First-principles data

1. near-interface Si vacancy, HfO₂/SiO₂ on (110) Si, in Si, 4.4 Å from interface 1 (upper Si(110) face in contact with SiO₂), site coordinated by 4 Si: HISS (remark: one site in one model; shallow levels aren't counted; a nearby site is lower; a lower state of another sort isn't counted) q(EF = E_VBM), Si 1 e, stable charge q with the Fermi energy at the bottom of the Si conduction band -2 e